First-principles data

With r²SCAN energies of spin-polarised determinants, we obtain for ClV⁺ in 3C-SiC with back Sn at (−2, −2, −2)% strain a singlet–triplet gap (E_S − E_T) of 0.11 eV.

With r²SCAN energies of spin-polarised determinants, we obtain for diamond NV⁻ (back-site Ge) at strain ε = (−2, +1, −2)% a singlet–triplet gap (E_S − E_T) of 0.20 eV.

Calculations on charge-neutral OV in 3C-SiC with one carbon atom each in the side and back positions at an applied strain of (+2, +2, −2)% with r²SCAN with broken-symmetry determinants yield a singlet–triplet gap (E_S − E_T) of 0.064 eV.